Computed values

We ran r²SCAN on CdBaS2 (Pnma) and found that its ρ_calc is 4.77 g cm⁻³, its energy relative to competing phases is 17 meV per atom and its E_coh is 3.87 eV per atom.
We ran isotropic Eliashberg theory in PBEsol on La4N3 (Pm-3m) and found that its superconducting critical temperature Tc from the isotropic Eliashberg equations is 2.8 K.
When NiScP (Pnma) is calculated with r²SCAN, the theoretical Eg is 0.00 eV.
When BiSrI (P4/nmm) (wavelength: 633, thickness: 10) is calculated with PBE, the colour coordinate b* is 22, the CIELAB chroma is 35, the solar absorption efficiency of a flat surface is 45 %, the visible light transmittance of a film 10 nm thick is 81 %, the photon-energy span of the hyperbolic band is 1.88 eV and the difference in reflectivity between polarization directions at a wavelength of 633 nm is 49 points.
We ran r²SCAN on Fe3Mn2B4 (Immm) and found that its ΔHf is -0.31 eV per atom.
We ran PBEsol on Ir4Sr3Ge4 (I-43m) and found that its minimum eigenvalue of the electron-phonon resistivity tensor ρe-ph at 300 K is 130.85 μΩ-cm, its ρ_max/ρ_min over crystal directions is 1.00, its phonon-limited electrical resistivity at 77 K from the Ziman formula is 23.42 μΩ-cm, its temperature coefficient of the phonon-limited resistivity at 300 K is 0.35 % per K, its Drude scattering time τ at 300 K is 7.4 fs and its unscreened plasma energy ħω_p calculated with the PBEsol functional is 2.25 eV.
We ran HSE06 on ScAgCl4 (P2/c) and found that its theoretical Eg is 3.86 eV.
When Sn2AlPt2 (P-4m2) is calculated with PBEsol, the ρ_calc is 9.55 g cm⁻³ and the N(EF) is 0.50 per eV per atom.
We ran r²SCAN on caesium phosphate (Imm2) and found that its volume is 22.4 Å3/atom.
When AuRuZr2 (Fm-3m) is calculated with the learned potential PET-MAD, at its own relaxed structure and not DFT's, the mean atomic volume of the MLFF-optimized structure is 18.86 Å3/atom, the ML-potential energy of formation for structures optimised with the same potential is -0.492 eV per atom and the energy relative to competing phases from a machine-learning potential at its own optimized geometries is 185 meV per atom.
We ran HSE06 on ordered Cs0.5Li0.5Cl (P4/nmm) and found that its theoretical Eg is 6.49 eV.
We ran optB86b-vdW on orthorhombic thallium(I) fluoride (Pbcm) and found that its total magnetic moment per atom is 0.00 Bohr magnetons per atom.